{"compound": "NaLiTiTeO6", "space_group": "R3", "method": "mBJ", "remark": "doubtful", "hole conductivity effective mass (directional harmonic mean) [m0]": 5.559}
{"compound": "C4H20Cl6Ir2O6", "space_group": "P-1", "system": "+1.6% (001) biaxial strain, out-of-plane dimension fixed", "method": "HSE06+D3(BJ)", "remark": "doubtful", "hole conductivity effective mass (directional harmonic mean) [m0]": 8.086}
{"compound": "Ti4Fe5Ga", "space_group": "P4/mmm", "method": "PBEsol", "calculated VBM–CBM gap [eV]": 0.00}
{"compound": "Sb3Se4", "space_group": "R-3m", "method": "MN12-SX", "near-Fermi-level density of states (DOS, window half-width ≈ 0.2 eV) [states/eV per atom]": 0.367}
{"compound": "ordered CdS0.5Te0.5", "space_group": "R3m", "system": "R3m-type order, 50% pairs of dissimilar atoms", "method": "BEEF-vdW", "atomic volume [Å³/atom]": 31.7}
{"compound": "MoPt2Se3Te3", "space_group": "P3m1", "method": "mBEEF", "calculated VBM–CBM gap [eV]": 0.00}
{"compound": "Mo2WGe2", "space_group": "P4/mbm", "method": "HSEsol", "near-Fermi-level density of states (DOS, window half-width ≈ 0.2 eV) [states/eV per atom]": 0.508}
{"compound": "InGaAlSb3", "space_group": "Cm", "system": "+3% uniaxial strain along [001]", "method": "SevenNet-0 (machine-learned potential)", "lowest optical phonon frequency at Γ (imaginary shown as negative) [1/cm]": 48.29}
{"compound": "Ni3CuO", "space_group": "Pm-3m", "method": "PET-OMat-S (machine-learned potential)", "G_VRH [GPa]": 37.70, "isotropic Young's modulus in the Voigt–Reuss–Hill (VRH) scheme [GPa]": 97.93, "elastic stiffness c11 [GPa]": 137.9, "elastic stiffness c12 [GPa]": 52.73, "elastic stiffness c44 [GPa]": 34.75, "polycrystalline Poisson's ratio ν (Hill average)": 0.299}
{"compound": "InGa3SbAs3", "space_group": "P1", "system": "using the InAl3SbAs3 cell parameters", "method": "HSE06", "calculated VBM–CBM gap [eV]": 0.62}
{"compound": "Cd3PtGa3Ge2", "space_group": "P-62m", "method": "PET-MAD-S 1.6 (machine-learned potential)", "atomic volume [Å³/atom]": 18.9}
{"compound": "SeO2", "space_group": "P212121", "system": "pressure: 1 GPa", "method": "LAK", "calculated minimum direct energy gap [eV]": 4.099}